DFT results

With r2SCAN ΔSCF on r2SCAN+rVV10 geometries, we obtain for a surface Ni atom (bonded to 4 Si, and to C of the adsorbate; 0.3 Å above the adsorbate-free surface's top heavy atom; one of 2 alike) beside intact adsorbed W(CO)6 on clean NiSi(010) (Pnma setting, b the shortest axis) (coverage 0.89 × 10¹⁴ cm⁻²) (remark: its lab check passed, but had no case like this; the thin slab distorts; the surface is metastable, as it has a lower form; its calibration, in a metal, may not carry over; a bond of the surface opens) a Ni 2p3/2 binding energy (referenced to the Fermi level, calibrated to one measured line) of 853.38 eV.
Calculations on a surface Ni atom (bonded to 6 Al and 4 Ni, and to C of the adsorbate; level with the adsorbate-free surface's top heavy atom; Ni-Al 2.47 to 2.56 Å, Ni-Ni 2.83 to 2.92 Å, Ni-adsorbate C 1.94 Å) beside reacted W(CO)6 (split into C5O5W (on Al and Ni) and CO (on Ni)) on bare NiAl(110) (coverage 1.08 per nm²) with RPBE ΔSCF on r2SCAN+rVV10 geometries (remark: its lab check passed, but had no case like this; other products may be lower) yield a Ni 2p3/2 binding energy (referenced to the Fermi level, calibrated to one measured line) of 853.19 eV and a Ni 2p3/2 binding energy shift relative to the substrate peak of 0.31 eV.